Simulation summary

- Cd3ZnS2Te2 (P3m1): Stillinger-Weber (force field) (remark: without LO-TO splitting) highest zone-center phonon frequency 409 cm⁻¹
- tetragonal TaAuPtNi (I-4m2, No. 119): PBEsol (remark: without LO-TO splitting) highest zone-center phonon frequency 190 cm⁻¹